Calculated properties

1. glassy In2O3, O atom (of a hydroxyl; neighbours In at 2.27 Å (which has 6 O), In at 2.33 Å (6 O); H at 0.978 Å; 0.98 Å from the defect) at interstitial H (charge +1; as a hydroxyl; nearest metals In at 2.6 Å, In at 2.8 Å, In at 2.9 Å, In at 3.2 Å and In at 3.3 Å): DFT-r2SCAN (remark: not checked against measurements; a learned potential made the glass; without the cell's charged background, about 0.2 eV higher per unit of positive charge; with the core hole its sign may differ) initial-state contribution to the O 1s binding energy shift from the average over O atoms in the defect-free film 0.83 eV, O 1s binding energy shift in the initial-state approximation, relative to the same atom without the defect 1.28 eV
2. CH2C(CH2)NC(CH2)N/δ-Ni2Si(100) (Ni-terminated, axes b < a < c): rev-vdW-DF2 (remark: this method missed its lab check) reaction energy to form it from the gases CH4, NH3 and H2 6.17 eV
3. sulfur on Mo sites in the tetragonal MoSi2(110) / Ta-terminated WC-type TaN(0001) coincidence interface, areal solute density 1/0.71 nm⁻², commensurate 4:9 surface cells, θ = 0.1°, ε(TaN) = 2.8%, 2.5%: DFT-r2SCAN (remark: not checked against measurements; an idealized interface, with no sites tried inside the TaN; the host has moments that may be an artifact; the conductor would break within itself first) solute energy on the TaN fracture surface minus that on a substitutional site in bulk MoSi2 -8.28 eV
4. Si(001)-(2×1):H at an in-plane strain of +1.5%, reaction PH3(g) + H* → PH2* + H2(g) (exchange with a surface group; the two bonds swap partners) at a surface Si atom, slab model with a 2.44 nm² lateral cell: HSE06-D3(BJ)//r2SCAN+rVV10 (remark: not checked against measurements) E_ads before reaction (negative = bound) -0.34 eV, reaction energy from separated reactants to separated products -0.35 eV, reaction energy from separated reactants to adsorbed products, before desorption -0.40 eV, energy of desorption of the gaseous product 0.06 eV
5. sinoite (disilicon dinitride oxide), Al_Si-H_i, charge -1, spin 1/2, about C1 symmetry, nucleus: O with 2 Si at 1.62 Å, 2.39 Å from the atom with the most spin: DD-PBE0 on HSE06 geometries (remark: this charge is never the stable one) isotropic part of the ¹⁷O hyperfine tensor -21.0 MHz, ¹⁷O anisotropic HFCC A_aniso (A∥ = A_iso + 2A_aniso) -4.72 MHz, nuclear quadrupole coupling constant of ¹⁷O -5.48 MHz, integrated spin magnetization in the atom's Voronoi volume 0.026 electrons
6. (CH3)2NNH2* → CH3N(CH2)NH2* + H* on EtCp-precovered Ru(0001) (1.9 EtCp/nm²), slab area 1.59 × 10⁻¹⁴ cm² per cell: harmonic transition-state theory on RPBE//rev-vdW-DF2 (remark: any barrier to entering the layer is left out; may be too fast, as any rise to the separated fragments isn't counted) log10 of the reactive sticking coefficient at 300 °C, neglecting site blocking by the layer -17.1
7. amorphous InGaZnO4 with 6.9 OH per nm², surface Zn atom (bonded to 3 O, and to O of the adsorbate; 0.9 Å below the adsorbate-free surface's top heavy atom) beside the adsorbed product of the step O-AlMeCl* + H2O → O-AlCl(OH)* + CH4 (earlier: AlMe2Cl monomer binds at O-H and loses Me as CH4), coverage 0.86 per nm²: r2SCAN ΔSCF on r2SCAN+rVV10 geometries (remark: its lab check passed, but had no case like this; one small patch, and a learned potential made the glass; the surface is metastable, as it has a lower form; the product may have lower forms) ΔBE(Zn 2p3/2) vs. the substrate peak 0.66 eV, Zn 2p3/2 CLS in the initial-state approximation, relative to the substrate peak 0.33 eV, Zn 2p3/2 core-level shift from the substrate line (final-state part only) 0.33 eV
8. B/P co-doped amorphous silica (3 B and 2 P per 14 Si, Si28B6P4O75 supercell), reaction P=O + H2O → P(OH)-OH of one molecule with one P=O bond, one typical site, bond length 1.45 Å, first shell of attacked P: O at 1.45, 1.56, 1.57, 1.61 Å, first shell of double-bonded O: 1 P: PBE0-D3(BJ) on r2SCAN+rVV10 geometries (remark: the glass is a bond-switching model) computed Γ-point band gap of the cell before the molecule is introduced 7.78 eV, computed cell bandgap at the Γ point with the molecule adjacent, prior to reaction 7.52 eV, computed Γ-point band gap of the cell at the transition state 7.42 eV, computed HOMO–LUMO gap of the product cell at Γ 7.68 eV
9. an isolated pair of neutral Ga and Ru atoms, lowest electronic state found, relative to the separate atoms: scalar-relativistic ωB97M-V (remark: not checked against measurements) interaction energy at a separation of 2.2 Å -1.919 eV
10. Si–O bond cleavage in Si(OH)3-OSi(OH)3 (SiO2 cluster model) by HF with H3PO4 in aqueous solution, 3 extra explicit H2O, [preassociated etchant] = 1 M, associative mechanism: ωB97M-V/SMD//B3LYP-D4 (remark: this method missed its lab check) contribution of the gas-phase electronic energy to Δ‡G at T = 25 °C -38.2 kJ mol⁻¹, continuum solvation contribution to ΔG‡ at 25 °C 12.6 kJ mol⁻¹, ZPE contribution to ΔG‡ at 25 °C 18.2 kJ mol⁻¹, thermal correction to ΔH‡ at 25 °C (ZPE not included) -8.3 kJ mol⁻¹, −TΔS contribution to ΔG‡ at 25 °C 75.4 kJ mol⁻¹
11. amorphous HfO2 with 6.7 OH per nm², reaction HfCpCl3 → Hf(C5H5)Cl2* + Cl* (HfCpCl3 = trichloro(cyclopentadienyl)hafnium), 1.19 nm² cell, gas at 10 Pa: transition-state theory on r2SCAN+rVV10 (remark: this method missed its lab check on sticking probabilities; one patch of a glass that a learned potential made; the product can fall back, so it assumes a further step that takes 1 s) log10 of the site-normalised net rate (s⁻¹) at 150 °C, parallel reactions not considered -3.4, log10 of the site-normalised net rate (s⁻¹) at 250 °C, parallel reactions not considered -2.8, log10 of the site-normalised net rate (s⁻¹) at 350 °C, parallel reactions not considered -2.4, log10 of the site-normalised net rate (s⁻¹) at 450 °C, parallel reactions not considered -2.2
12. clean Cu(111), reaction MoO2Cl2 → MoO2Cl* + Cl* at a full inhibitor layer of butanethiol (bound by BuSH → C4H9S* + ½ H2; 6.1 per nm²), less one molecule per cell,, 1.48 nm² of surface per supercell: optB88-vdW//r2SCAN+rVV10 (remark: not checked against measurements; the inhibitors move aside, over an unknown barrier) final-state energy with products adsorbed, relative to reactants at infinite separation -0.86 eV
13. cubic iridium [Fm-3m], free-standing (110) slab, 1.36 nm thick,, 10-layer slab: PBEsol on rescaled r2SCAN geometries (remark: not checked against measurements) E − E_bulk per atom at 0 K 0.433 eV per atom, excess energy normalized by the nominal surface area at 0 K 3.34 J m⁻²
14. hydroxylated monoclinic ZrO2(-111) surface (4.5 bridging OH/nm²), surface Zr atom (bonded to 6 O, and to N of the adsorbate; 1.5 Å below the adsorbate-free surface's top heavy atom; one of 2 alike) beside the adsorbed product of the step O-Zr(C5H5)(NMe2)2* + O3 → O-Zr(NMe2)2(C5H5O3)* (earlier: ZrCp(NMe2)3 binds at O-H and loses NMe2 as HNMe2), coverage = 0.75/nm2: PBEsol ΔSCF on r2SCAN+rVV10 geometries (remark: its lab check passed, but had no case like this; its calibration, in a metal, may not carry over; the product may have lower forms; less sure for a transition metal in a compound) EB(Zr 3d5/2) (adsorbate-free surface E_vac = 0, calibrated to one experimental line) 185.68 eV
15. isolated neutral Ar–Zn atom pair, lowest-energy electronic state found: scalar-relativistic r2SCAN energy of the highest occupied orbital at an internuclear distance of 3 Å -5.95 eV, energy of the highest occupied orbital at an internuclear distance of 3.25 Å -6.06 eV, energy of the highest occupied orbital at an internuclear distance of 3.5 Å -6.13 eV
16. cubic elemental rhodium [Fm-3m], point defect C_i, p(CH4) = p(H2) = 1 bar, assuming no compound formation: DFT-r2SCAN (remark: this method missed its lab check on heats of solution) log10 of the equilibrium concentration of dissolved C in atoms per host atom at 100 °C -20.8, log10 of the equilibrium concentration of dissolved C in atoms per host atom at 400 °C -9.2, log10 of the equilibrium concentration of dissolved C in atoms per host atom at 800 °C -3.6
17. aqueous [MoO3(C6H5O)(OH)]²⁻, trigonal bipyramidal, singlet, ligand bound by 1 phenolic O; ligand, in any protonation state: phenolate: B3LYP-D4/C-PCM with no outer waters O–H bond length of the H with the most positive partial charge 0.969 Å, zero-point energy (ZPE) 302.5 kJ mol⁻¹, CN of Mo 5
18. bare W(110), HfCl4 adsorbed on a full inhibitor layer of trimethylamine (bound by NMe3 → C3H8N* + ½ H2; 3.4 per nm²), 1.48 nm² cell, gas at 10 Pa: transition-state theory on optB88-vdW//r2SCAN+rVV10 (remark: not checked against measurements; it binds more strongly between the inhibitors; rates may be too high at low temperature; with estimated vibrations) log₁₀ of the equilibrium fractional surface coverage of the undissociated molecule at 250 °C, reactions excluded -8.1
19. amorphous Si3N4, surface groups: 4.3 NH2/nm² + 4.3 NH/nm², reaction N-H* + Ru(tmm)(CO)3 → N-Ru(CO)3(tmm·H)* (Ru(tmm)(CO)3 = tricarbonyl(trimethylenemethane)ruthenium) at a full inhibitor layer of hexafluoroacetylacetone (enol) (bound by Hhfac + NH2* → C5HO2F6* + NH3; 1.7 per nm²), less one molecule per cell,, at a gas pressure of 10 Pa, in a 1.16 nm² simulation cell: transition-state theory on optB88-vdW//r2SCAN+rVV10 (remark: not checked against measurements; its edge-sharing tetrahedra may be unusually reactive; one patch of a glass that a learned potential made; the slab has a lower form; with estimated vibrations) activation energy of the reaction from the adsorbed state, from the local Arrhenius slope at 250 °C 1.01 eV, decadic logarithm of the rate coefficient in s⁻¹ for reaction out of the adsorbed state at 250 °C 3.2, log10(k_−1/s⁻¹) for the reverse step at 250 °C 5.7, log10 of the forward rate per site in s⁻¹ at 250 °C, ignoring the reverse reaction -2.2
20. gaseous ScCl3, N2 bath gas at 100 Pa, reactant at 10 Pa: unimolecular rate theory on ωB97M-V//PBE0-D3(BJ) (remark: this method missed its lab check on main-group rates; the vapour is mostly oligomers, which may decompose faster; faster routes may be missing) common logarithm of the upper bound to the total single-step unimolecular thermal decomposition rate by the monomer route in s⁻¹ at 100 °C -61.2, common logarithm of the upper bound to the total single-step unimolecular thermal decomposition rate by the monomer route in s⁻¹ at 200 °C -44.1, common logarithm of the upper bound to the total single-step unimolecular thermal decomposition rate by the monomer route in s⁻¹ at 300 °C -33.1, common logarithm of the upper bound to the total single-step unimolecular thermal decomposition rate by the monomer route in s⁻¹ at 400 °C -25.4
21. cubic carbon [Fd-3m], stretched along [100] with all other stress components relaxed to a constant 4 GPa hydrostatic pressure, stress and strain in excess of their hydrostatic values: DFT-r2SCAN (remark: past the first instability in r2SCAN) ε_trans along [010] at ε_axial = +32.5% 1.6 %, ε_trans along [010] at ε_axial = +35% 2.1 %, ε_trans along [010] at ε_axial = +37.5% 2.5 %, ε_trans along [010] at ε_axial = +40% 3.1 %, ε_trans along [010] at ε_axial = +42.5% 3.4 %
22. yttrium and vanadium co-doped ZrO2, monoclinic P21/c polymorph, 3.12% and 3.12% of cation sites respectively, 0 GPa, Zr30YVO64 quasirandom supercell, single configuration: DFT-HSE06 mean static dielectric constant at fixed strain 20.5, lowest principal static dielectric constant at constant strain 16.6, median principal value of the static relative permittivity tensor, constant strain 21.2, maximum principal value of the clamped static dielectric tensor (constant strain) 23.9
23. gaseous Co(CO)4, name: tetracarbonylcobalt: PBE0-D3(BJ)//ωB97X-D3(BJ) (remark: not checked against measurements; the double hybrid and the other functionals disagree) EA (vertical) 1.84 eV, electron affinity (adiabatic) 2.54 eV, vertical electron detachment energy of the anion 3.11 eV
24. SiO2 with an amorphous structure, reaction Si-O + CH3OH → Si-OCH3 + H-O of one molecule with one Si-O bond, for one 1.63 Å Si–O bond chosen for its low-energy transition state, attacked Si coordinated by 4 O, leaving O by 2 Si, Si–O–Si angle 125°: r2SCAN on r2SCAN+rVV10 geometries (remark: not checked against measurements; a learned potential made the glass) pre-reactive complex energy relative to the separated reactants (free molecule and empty glass) 0.10 eV
25. free-standing (011) slab of polar orthorhombic (Pca21) Hf0.5Zr0.5O2 with 5 cation layers, polar axis: c, ordering: alternate Hf and Zr planes, adsorbates: none: r2SCAN+rVV10 (remark: not checked against measurements; it may have no barrier to the lower form; only metastable; the k-mesh can miss a band edge) electron affinity E_vac − EC (bulk EC, surface with positive bound polarization charge) 1.03 eV, electron affinity of the P− face measured from the bulk EC 2.45 eV
26. the gas-phase dissociative ionization e⁻ + SnCl4(NCMe) → SnCl3(NCMe)⁺ + Cl + 2 e⁻, NCMe: acetonitrile: PBE0-D3(BJ)//ωB97X-D3(BJ) (remark: not checked against measurements) thermochemical threshold Eth(0 K) 10.09 eV
27. zinc-blende BP [F-43m], interstitial Ti: DFT-HSE06 (remark: a lower state may be missing; less sure for a partly filled d or f shell; this method missed its lab check) double donor level (2+/+) above Ev 0.37 eV, double donor level (2+/+) below Ec 1.60 eV, donor level (+/0) above Ev 1.35 eV, donor ionization energy (+/0) 0.61 eV, acceptor ionization energy (0/-) 1.75 eV, acceptor level (0/-) below Ec 0.21 eV
28. tetragonal tungsten silicide [I4/mmm], O atoms dispersed at random in the lattice interstices, c = 3.2/100 per lattice site: DFT-PBEsol minimum O–O nearest-neighbor distance 2.27 Å, shortest O–W distance 2.04 Å, shortest O–Si distance 1.68 Å, minimum W–W nearest-neighbor distance 2.89 Å, shortest W–Si distance 2.44 Å, minimum Si–Si nearest-neighbor distance 2.41 Å
29. shorted metal-ferroelectric-metal structure of Pca2_1 Hf0.5Zr0.5O2(001) with W(110) as top and bottom electrodes, 8-cation-plane ordered alloy film, W (bcc) strained to match, abrupt contacts, up-polarized single-domain state, P vs. cubic fluorite, top contact with 1/2 added H per terminal cation: PBEsol on r2SCAN+rVV10 geometries (remark: not checked against measurements; includes any change in the interface's reconstruction) energy change from the stoichiometric interface (relative to H2 at 0 K, uncorrected) -0.68 eV per H added
30. isolated neutral Ga–Tc atom pair, ΔE = E_pair − ΣE_atom, lowest electronic state identified: scalar-relativistic LDA (remark: not checked against measurements) interaction energy at a separation of 2.2 Å -2.960 eV
31. OSG network (SiCOH) of composition Si27C18O45H54 with 1.5 silicon atoms per CH3 group, reaction Si-CH3 + HBr → Si-Br + CH4 of one molecule with one Si-CH3 bond, one bond selected for low ETS, r = 1.83 Å, θ(Si–C–X) = 110°/110°/113°, nearest neighbors of attacked Si: 3 O and 1 C, of leaving C: 3 H and 1 Si: rev-vdW-DF2 on r2SCAN+rVV10 geometries (remark: not checked against measurements; the glass is a bond-switching model) pre-reactive complex energy relative to the separated reactants (free molecule and empty glass) -0.30 eV
32. gaseous CuHF, name: fluorohydridocopper: ωB97M-V without VV10//ωB97X-D3(BJ) (remark: not checked against measurements) α_iso (static, electronic) 3.99 Å³